Calculated properties

| formula | case | functional | remark | net Rh growth per cycle (300 °C) [atoms/nm²] |
|---|---|---|---|---|
| plasma-free ALD of Rh onto Rh(211) from (η5-MeC5H4)Rh(η4-1,3-C6H8) and N₂H₄, dosed in that order | doses: 10 Pa for 2 s then 100 Pa for 10 s, with 5 s purges, chd: 1,3-cyclohexadiene | a mean-field microkinetic model on rev-vdW-DF2 (worse than guessing on published processes) | this model missed its lab check; every site acts as a step edge in the model; the precursor already loosens a ligand as it lands; the model has no sink for the precursor's carbon, so any that stays limits growth; by-products leave only because the model's crowding weakens their binding; self-limited growth, with solid C favoured; growth that counts as self-limited may still rise with the dose | 21 |